Computed values

- B-site ordered inverse spinel NiFe$_{2}$O$_{4}$ (space group P4$_{1}$22): HSE06 computed E$_{gap}$ 2.95 eV
- BeSi$_{3}$As$_{2}$ (space group Cmc2$_{1}$), start: r²SCAN: GW (G₀W₀@r2SCAN) computed E$_{gap}$ 1.55 eV
- lead iodide (PbI$_{2}$) (space group I4$_{1}$/amd): HSE06 computed E$_{gap}$ 2.39 eV; vs measured: PbI2 (P-3m1): band gap = 2.3 eV
- calcium bismuth oxide (CaBi$_{2}$O$_{6}$) (space group Pnma): HSE06 computed E$_{gap}$ 1.75 eV